Calculated properties

We ran r²SCAN on HSE06 geometries on the B–Ca complex (B_{Al}–Ca_{Al}) in 2H-aluminium nitride (charge +1, spin 1, about C1 symmetry, nucleus: N with 3 Al at 1.90 to 1.92 Å and 1 Ca at 2.25 Å, 3.15 Å from the atom with the most spin) (remark: in a test radical the isotropic part was over 25% off the all-electron value) and found that its ¹⁴N isotropic hyperfine coupling constant is 20.3 MHz and its ¹⁴N dipolar HFCC A_dip (A∥ = A_iso + 2A_dip) is 16.6 MHz.

We ran r²SCAN on HSE06 geometries on substitutional Rh on the Ga site in alpha-gallium mononitride (charge -1, spin 3/2, about C3v symmetry, nucleus: N with 4 Ga at 1.95 to 1.96 Å, 3.24 Å from the atom with the most spin) (remark: in a test radical the isotropic part was over 25% off the all-electron value) and found that its ¹⁴N isotropic hyperfine coupling constant is 2.12 MHz and its ¹⁴N dipolar HFCC A_dip (A∥ = A_iso + 2A_dip) is 0.22 MHz.

When the B–Si complex (B_{N}–Si_{B}) in h-boron nitride (at the measured lattice, charge 0, spin 1/2, about Cs symmetry, nucleus: N with 3 B at 1.45 to 1.46 Å, 3.18 Å from the atom with the most spin) is calculated with DD-PBE0 on HSE06 geometries, the ¹⁴N isotropic hyperfine coupling constant is 2.96 MHz, the ¹⁴N dipolar HFCC A_dip (A∥ = A_iso + 2A_dip) is 0.95 MHz, the e²Qq/h (¹⁴N) is -0.18 MHz and the net unpaired spin inside the atomic Voronoi polyhedron is 0.017 electrons.

When substitutional Re on the Si site in β-trisilicon tetranitride (charge 0, spin 1/2, about Cs symmetry, nucleus: N with 2 Si at 1.69 to 1.71 Å and 1 Re at 1.92 Å, 1.92 Å from the atom with the most spin, mean of 2 alike) is calculated with HSE06, the ¹⁴N isotropic hyperfine coupling constant is 0.21 MHz, the ¹⁴N dipolar HFCC A_dip (A∥ = A_iso + 2A_dip) is 5.05 MHz, the e²Qq/h (¹⁴N) is -1.45 MHz, the quadrupolar asymmetry parameter η_Q is 0.16, the net unpaired spin inside the atomic Voronoi polyhedron is 0.094 electrons and the s contribution to the site's PAW-sphere spin magnetisation is 0.001 electrons.